Simulation summary

Crystal; Space group; System; Functional; Remark; Result
intermetallic Al2Rh; No. 123; on the lattice of Al2Cu; GGA-PBEsol; -; "electronic DOS in a window of about ±0.2 eV centered on the Fermi energy 0.420 states/eV per atom; ⟨vF⟩ 7.304 10⁵ m/s"
intermetallic Fe2PdMn; No. 156; +2% biaxial strain in the (0001) plane, other dimensions held; r²SCAN; not the ground state; "electronic DOS in a window of about ±0.2 eV centered on the Fermi energy 0.811 states/eV per atom; ⟨vF⟩ 2.981 10⁵ m/s; spin polarization around the Fermi energy -64.24 %; maximum spin magnetic moment on a single atom 3.461 μ_B"
intermetallic Mn3Ag2Cu5; No. 123; +0.8% biaxial strain in the (001) plane; GGA-PBEsol; -; "electronic DOS in a window of about ±0.2 eV centered on the Fermi energy 0.591 states/eV per atom; spin polarization around the Fermi energy -52.63 %; maximum spin magnetic moment on a single atom 3.420 μ_B"
ordered PdGe0.5Si0.5; No. 31; -3% biaxial strain in the (010) plane; GGA-PBE; -; electronic DOS in a window of about ±0.2 eV centered on the Fermi energy 0.225 states/eV per atom
B1 zirconium nitride; -; -; AM05; -; "electronic DOS in a window of about ±0.2 eV centered on the Fermi energy 0.326 states/eV per atom; ⟨vF⟩ 10.37 10⁵ m/s"
SSeSn; No. 164; -; LDA; -; electronic DOS in a window of about ±0.2 eV centered on the Fermi energy 0.455 states/eV per atom
CoNiGeSi; Pm; -; GGA-PBE; -; electronic DOS in a window of about ±0.2 eV centered on the Fermi energy 0.360 states/eV per atom
zeta′-Au5Sn; -; -; LDA; -; electronic DOS in a window of about ±0.2 eV centered on the Fermi energy 0.264 states/eV per atom
TiZrCN; P4/mmm; +3% uniaxial strain along [100], other dimensions held; revTPSS; -; "electronic DOS in a window of about ±0.2 eV centered on the Fermi energy 0.332 states/eV per atom; ⟨vF⟩ 6.149 10⁵ m/s; strain energy 12.81 meV/atom; applied uniaxial stress (σ > 0 for tension) 12.69 GPa"
ZrTe2 (zirconium ditelluride); No. 164; -; r2SCAN+rVV10; -; "electronic DOS in a window of about ±0.2 eV centered on the Fermi energy 0.207 states/eV per atom; ⟨vF⟩ 4.018 10⁵ m/s; VRH shear modulus G 20.51 GPa; modulus of elasticity (Hill average) 49.22 GPa; c11 76.09 GPa; c12 15.74 GPa"
intermetallic Hf5Nb; No. 25; on the lattice of Ti5Nb; GGA-PBE; -; electronic DOS in a window of about ±0.2 eV centered on the Fermi energy 0.896 states/eV per atom
TiN (titanium nitride); -; -; r2SCAN+rVV10; -; "electronic DOS in a window of about ±0.2 eV centered on the Fermi energy 0.406 states/eV per atom; ⟨vF⟩ 7.328 10⁵ m/s"
ordered WGe0.5Si1.5; No. 38; +1.5% biaxial strain in the (100) plane; r²SCAN; -; electronic DOS in a window of about ±0.2 eV centered on the Fermi energy 0.096 states/eV per atom
NiAl3; R-3m; -1.5% biaxial strain in the (0001) plane; LDA; -; "electronic DOS in a window of about ±0.2 eV centered on the Fermi energy 0.295 states/eV per atom; ⟨vF⟩ 7.546 10⁵ m/s; average in-plane stress (tensile positive) -2.924 GPa"
In2NP; No. 160; -; PBE+D3; -; electronic DOS in a window of about ±0.2 eV centered on the Fermi energy 0.121 states/eV per atom
WC-type tungsten mononitride; -; -1.5% uniaxial strain along [11-20]; GGA-PBEsol; -; "electronic DOS in a window of about ±0.2 eV centered on the Fermi energy 0.494 states/eV per atom; ⟨vF⟩ 7.327 10⁵ m/s; strain energy 4.015 meV/atom; applied uniaxial stress (σ > 0 for tension) -8.593 GPa"